Simulation summary

With LAK with a full core hole on r2SCAN geometries, we obtain for an O atom (neighbours Ga at 1.84 Å (which has 4 O), Ga at 1.95 Å (5 O), In at 2.12 Å (6 O)) in amorphous InGaZnO4 (a-InGaZnO4) (defect-free, quenched sample 7, rearranged to a lower-energy structure, broadened by 1 eV, energy axis aligned to the experimental ZnO peak) (remark: such values missed their lab check; a learned potential made the glass) an onset of the O K-edge absorption (where the cross-section reaches 0.25 Mb) of 532.01 eV, a centroid of the O K-edge absorption (over 528 to 548 eV) of 538.80 eV, a peak energy of the O K-edge absorption (1st of 3 peaks) of 534.4 eV, a peak energy of the O K-edge absorption (2nd of 3 peaks) of 537.2 eV and a peak energy of the O K-edge absorption (3rd of 3 peaks) of 541.8 eV.